First-principles data

formula & space group & functional & shortest interatomic distance [Å] \\
\hline
PdNi4 & C2/m & PBEsol & 2.422 \\
RuNiSi2 & P21 & PBEsol & 2.355 \\